Compound  Symmetry  System  Method  Result
ordered Cd0.25Hg0.75S  P-43m, no. 215  constrained to the MgHg3S4 lattice  HISS  calculated direct gap E_g,dir 1.287 eV; hole effective mass (harmonic mean over directions) 0.249 m_0
C2H12Ga2N2  P2_1/c, no. 14  P = 2 GPa  HSE12s  calculated direct gap E_g,dir 5.994 eV